First-principles data

Formula & Symmetry & Method & Remark & Result \\
\hline
MnFe₅Al₆ & Cmmm & r2SCAN meta-GGA & - & highest magnetic moment on any atom 3.03 Bohr magnetons; magnetisation μ_0M 0.04 T; abs((N_↑ − N_↓)/(N_↑ + N_↓)) at E_F 5 %; energy by which FM order is favored over the best competing order -95 meV per magnetic atom \\
Ho2Tm2Co3 & R-3m & r2SCAN meta-GGA & 4f moments left out & highest magnetic moment on any atom 1.24 Bohr magnetons; magnetisation μ_0M 0.00 T; abs((N_↑ − N_↓)/(N_↑ + N_↓)) at E_F 0.00 %; energy by which FM order is favored over the best competing order -51 meV per magnetic atom \\
La₅Sn₄ & Cmce & r2SCAN meta-GGA & the magnetic order is undecided & highest magnetic moment on any atom 0.12 Bohr magnetons; magnetisation μ_0M 0.03 T; abs((N_↑ − N_↓)/(N_↑ + N_↓)) at E_F 36 % \\
Cu7Mn11O24 & P1 & r²SCAN+U & - & highest magnetic moment on any atom 3.41 Bohr magnetons; magnetisation μ_0M 0.96 T; abs((N_↑ − N_↓)/(N_↑ + N_↓)) at E_F 100 %; energy by which FM order is favored over the best competing order -8 meV per magnetic atom \\
Na4CuO3 & Cc & r²SCAN+U & the magnetic order is undecided & highest magnetic moment on any atom 0.59 Bohr magnetons; magnetisation μ_0M 0.10 T; energy by which FM order is favored over the best competing order 0.0 meV per magnetic atom \\
La₂AlTe & Cmcm & r2SCAN meta-GGA & the magnetic order is undecided & highest magnetic moment on any atom 0.06 Bohr magnetons; magnetisation μ_0M 0.02 T; abs((N_↑ − N_↓)/(N_↑ + N_↓)) at E_F 10 % \\
Sr3Bi2Nb3O14 & P-1 & r2SCAN meta-GGA & the magnetic order is undecided & highest magnetic moment on any atom 0.13 Bohr magnetons; magnetisation μ_0M 0.03 T \\
HfMn₃Pd₁₂ & P4/mmm & r2SCAN meta-GGA & the magnetic order is undecided & highest magnetic moment on any atom 4.21 Bohr magnetons; magnetisation μ_0M 0.00 T; abs((N_↑ − N_↓)/(N_↑ + N_↓)) at E_F 0.00 %; energy by which FM order is favored over the best competing order -3 meV per magnetic atom \\
CrAl₃ & Pm3̄m & r2SCAN meta-GGA & - & highest magnetic moment on any atom 2.91 Bohr magnetons; magnetisation μ_0M 0.57 T; abs((N_↑ − N_↓)/(N_↑ + N_↓)) at E_F 4 %; energy by which FM order is favored over the best competing order 75 meV per magnetic atom \\
CeMg2Rh & Cmcm & r2SCAN meta-GGA & the magnetic order is undecided & highest magnetic moment on any atom 0.86 Bohr magnetons; magnetisation μ_0M 0.01 T; abs((N_↑ − N_↓)/(N_↑ + N_↓)) at E_F 0.00 %; energy by which FM order is favored over the best competing order -2 meV per magnetic atom \\
AgCu₆VMo₅O₂₄ & P1 & r²SCAN+U & the magnetic order is undecided & highest magnetic moment on any atom 0.70 Bohr magnetons; magnetisation μ_0M 0.00 T; energy by which FM order is favored over the best competing order -2 meV per magnetic atom \\
LiLa₄NiO₈ & Cmmm & r²SCAN+U & - & highest magnetic moment on any atom 0.89 Bohr magnetons; magnetisation μ_0M 0.00 T; energy by which FM order is favored over the best competing order -1 meV per magnetic atom \\
Fe₉Co₇ & Pm3̄m & r2SCAN meta-GGA & - & highest magnetic moment on any atom 3.04 Bohr magnetons; magnetisation μ_0M 2.45 T; abs((N_↑ − N_↓)/(N_↑ + N_↓)) at E_F 27 %; energy by which FM order is favored over the best competing order 115 meV per magnetic atom \\
La₅Si₃O & I4/mcm & r2SCAN meta-GGA & - & highest magnetic moment on any atom 0.22 Bohr magnetons; magnetisation μ_0M 0.05 T; abs((N_↑ − N_↓)/(N_↑ + N_↓)) at E_F 47 % \\
Ti₄AgC₃ & P6₃/mmc & r2SCAN meta-GGA & the magnetic order is undecided & highest magnetic moment on any atom 0.05 Bohr magnetons; magnetisation μ_0M 0.03 T; abs((N_↑ − N_↓)/(N_↑ + N_↓)) at E_F 15 %; energy by which FM order is favored over the best competing order 1 meV per magnetic atom \\
FeIrO₄ & I4₁md & r2SCAN meta-GGA & - & highest magnetic moment on any atom 3.63 Bohr magnetons; magnetisation μ_0M 0.00 T; energy by which FM order is favored over the best competing order -11 meV per magnetic atom \\
Li₂VF₅ & C2/c & r²SCAN+U & - & highest magnetic moment on any atom 1.52 Bohr magnetons; magnetisation μ_0M 0.00 T; energy by which FM order is favored over the best competing order -1 meV per magnetic atom \\
Heusler Rh₂MnAl & - & r2SCAN meta-GGA & - & highest magnetic moment on any atom 3.88 Bohr magnetons; magnetisation μ_0M 0.00 T; abs((N_↑ − N_↓)/(N_↑ + N_↓)) at E_F 0.00 %; energy by which FM order is favored over the best competing order -20 meV per magnetic atom \\
Fe₅Ga & Cmmm & r2SCAN meta-GGA & - & highest magnetic moment on any atom 2.82 Bohr magnetons; magnetisation μ_0M 2.11 T; abs((N_↑ − N_↓)/(N_↑ + N_↓)) at E_F 34 %; energy by which FM order is favored over the best competing order 82 meV per magnetic atom \\
Ag₆OsCl₁₂ & R3̄ & r²SCAN+rVV10 & - & highest magnetic moment on any atom 1.27 Bohr magnetons; magnetisation μ_0M 0.06 T; abs((N_↑ − N_↓)/(N_↑ + N_↓)) at E_F 67 %; energy by which FM order is favored over the best competing order 6 meV per magnetic atom \\
CrB-type LaGa & Cmcm & r2SCAN meta-GGA & - & highest magnetic moment on any atom 0.03 Bohr magnetons; magnetisation μ_0M 0.02 T; abs((N_↑ − N_↓)/(N_↑ + N_↓)) at E_F 42 % \\
Sr₂FeAlO₆ & Fm3̄m & r²SCAN+U & - & highest magnetic moment on any atom 2.70 Bohr magnetons; magnetisation μ_0M 0.00 T; abs((N_↑ − N_↓)/(N_↑ + N_↓)) at E_F 0.00 %; energy by which FM order is favored over the best competing order -5 meV per magnetic atom \\
Fe5Ga2Si & R-3m & DFT (PBEsol) & - & highest magnetic moment on any atom 2.38 Bohr magnetons; magnetisation μ_0M 0.00 T; abs((N_↑ − N_↓)/(N_↑ + N_↓)) at E_F 0.00 %; energy by which FM order is favored over the best competing order -11 meV per magnetic atom \\
colquiriite-type LiCaCrF₆ & - & r²SCAN+U & the magnetic order is undecided & highest magnetic moment on any atom 2.41 Bohr magnetons; magnetisation μ_0M 0.32 T; energy by which FM order is favored over the best competing order 0.0 meV per magnetic atom \\
AlCrO₃ & C2/c & r²SCAN+U & - & highest magnetic moment on any atom 2.45 Bohr magnetons; magnetisation μ_0M 0.00 T; energy by which FM order is favored over the best competing order -7 meV per magnetic atom \\
LiNbO3-type LiUO₃ & - & r²SCAN+U & - & highest magnetic moment on any atom 0.93 Bohr magnetons; magnetisation μ_0M 0.00 T; energy by which FM order is favored over the best competing order -7 meV per magnetic atom \\
LiGdSn₂ & Cmcm & r2SCAN meta-GGA & - & highest magnetic moment on any atom 7.17 Bohr magnetons; magnetisation μ_0M 0.00 T; abs((N_↑ − N_↓)/(N_↑ + N_↓)) at E_F 0.00 %; energy by which FM order is favored over the best competing order -15 meV per magnetic atom \\
Ta₅Mo₄Fe & R3̄m & r2SCAN meta-GGA & - & highest magnetic moment on any atom 1.41 Bohr magnetons; magnetisation μ_0M 0.00 T; abs((N_↑ − N_↓)/(N_↑ + N_↓)) at E_F 0.00 %; energy by which FM order is favored over the best competing order -20 meV per magnetic atom \\
V₃MoO₆ & R32 & r2SCAN meta-GGA & the magnetic order is undecided & highest magnetic moment on any atom 1.51 Bohr magnetons; magnetisation μ_0M 0.45 T \\
Zn₃ScMo₂O₈ & P1̄ & r²SCAN+U & - & highest magnetic moment on any atom 1.70 Bohr magnetons; magnetisation μ_0M 0.00 T; energy by which FM order is favored over the best competing order -81 meV per magnetic atom \\
TiSe & Pnma & r2SCAN meta-GGA & - & highest magnetic moment on any atom 0.29 Bohr magnetons; magnetisation μ_0M 0.00 T; abs((N_↑ − N_↓)/(N_↑ + N_↓)) at E_F 0.00 %; energy by which FM order is favored over the best competing order -5 meV per magnetic atom \\
Sc₁₀In₃Te₃ & P6̄2m & r2SCAN meta-GGA & - & highest magnetic moment on any atom 0.24 Bohr magnetons; magnetisation μ_0M 0.00 T; abs((N_↑ − N_↓)/(N_↑ + N_↓)) at E_F 0.00 %; energy by which FM order is favored over the best competing order -5 meV per magnetic atom \\